Calculated properties

formula & system & method & maximum attractive force on the departing Br atom [eV/Å] & upward shift of the bromine atom where the force is largest [Å] & polar emission angle as the Br comes clear of the surface [deg] & lateral KE of the ejected Br as it comes clear [eV] & kinetic energy E_k of the slab as the bromine atom comes free of the surface [eV] & maximum displacement magnitude among slab atoms when the Br recoil has just cleared the surface [Å] \\
\hline
initially clean Cu(110) with 5.6 Br atoms added per nm² & recoil ejection of Br from the surface, T = 0 K, cell area A = 0.72 nm², E_recoil = 3.989 eV, outward and ⊥ surface, outermost Br bound to 2 substrate Cu atoms, single trajectory & r2SCAN molecular dynamics & 2.03 & 0.60 & 0 & 0.00 & 0.15 & 0.25 \\